First-principles data

optB86b-vdW run on Mg₂La₃In (101) [P4/mmm, tetragonal], 14.8 Å thick film finished: density of states within about 0.2 eV of the Fermi level = 1.196 states/eV per atom
HSE12s run on Ba₂MgAs₂ (100) [Cmc2₁, orthorhombic], 4.5 Å thick film finished: computed band gap = 1.36 eV